{"compound": "Zr6O", "space_group": "P2221", "system": "(131) surface", "method": "r2SCAN meta-GGA", "specific surface energy [J/m^2]": 1.78}
{"compound": "HfTi2O6(110) slab", "space_group": "Pbcn", "system": "alt. termination", "method": "r²SCAN+rVV10", "specific surface energy [J/m^2]": 1.55}
{"compound": "TbCrTeO6", "space_group": "P-31c", "system": "(11-24) surface", "method": "r²SCAN+U", "specific surface energy [J/m^2]": 1.41}
{"compound": "SrNb2O6(110) slab", "space_group": "Pnma", "method": "r2SCAN meta-GGA", "specific surface energy [J/m^2]": 1.00}
{"compound": "LiMg2Ga(331) slab", "space_group": "Fm-3m", "method": "r2SCAN meta-GGA", "specific surface energy [J/m^2]": 0.70}
{"compound": "N3S3F3", "space_group": "R-3", "system": "(25-70) surface", "method": "r²SCAN+rVV10", "specific surface energy [J/m^2]": 0.15}
{"compound": "TaRu2(101) slab", "space_group": "Pnma", "method": "r2SCAN meta-GGA", "specific surface energy [J/m^2]": 2.90}
{"compound": "WC-type ZrSe(10-10) slab", "space_group": "P-6m2", "method": "r2SCAN meta-GGA", "specific surface energy [J/m^2]": 1.49}
{"compound": "half-Heusler TiPdSn", "space_group": "F-43m", "system": "(210) surface", "method": "r²SCAN+rVV10", "specific surface energy [J/m^2]": 1.95}
{"compound": "BaPd3Au2(20-21) slab", "space_group": "P6/mmm", "method": "r2SCAN meta-GGA", "specific surface energy [J/m^2]": 1.11}
{"compound": "KHTeOF4(10-3) slab", "space_group": "P2_1", "method": "r²SCAN+rVV10", "remark": "perhaps lowered by a distortion", "specific surface energy [J/m^2]": 0.25}
{"compound": "CaTiF5(010) slab", "space_group": "C2/c", "method": "r2SCAN meta-GGA", "specific surface energy [J/m^2]": 0.66}
{"compound": "La3BiO6(110) slab", "space_group": "C2/c", "method": "r2SCAN meta-GGA", "specific surface energy [J/m^2]": 0.52}
{"compound": "HgRh2S4(100) slab", "space_group": "Fd-3m", "method": "r2SCAN meta-GGA", "specific surface energy [J/m^2]": 0.83}
{"compound": "Ce2InO2(103) slab", "space_group": "I4/mmm", "method": "r2SCAN meta-GGA", "specific surface energy [J/m^2]": 0.63}
{"compound": "InBi2Te(210) slab", "space_group": "P4/mmm", "method": "r²SCAN+rVV10", "specific surface energy [J/m^2]": 0.41}